{"formula": "pristine monoclinic HfO2(-111)", "case": "C atom (bonded to H, N and 2 C; one of 2 alike) of intact adsorbed SiH3(NiPr2), 0.76 nm⁻² coverage", "xc": "r²SCAN on r²SCAN+rVV10 geometries", "remark": "at best metastable, as a reacted form is lower", "C Bader charge (ground state) [e]": 0.38, "Bader charge of C with the core hole (hole charge included) [e]": -0.71, "core-hole-induced increase in the adsorbate's Bader electron count (overestimates CT)": 0.15, "range (max − min) of C 1s shifts over like atoms in the initial-state approximation [eV]": 0.11}
{"formula": "(111) surface of aluminum, initially bare, with 7.3 fluorine atoms added per square nanometer", "case": "recoil ejection of AlF from the surface, kick along the outward normal to the group AlF as a whole with ligands that it shared with its neighbours, which has 7 Al-Al and 1 F-Al bonds to the surface and whose Al lies 4.69 Å below the highest atom, 0.83 nm² cell at 0 K", "xc": "r²SCAN+rVV10 on r²SCAN geometries", "remark": "the same calculation in r2SCAN missed its lab check on differences between elements' cohesive energies", "energy cost of removing a neutral AlF group with both fragment and surface held rigid [eV]": 4.38}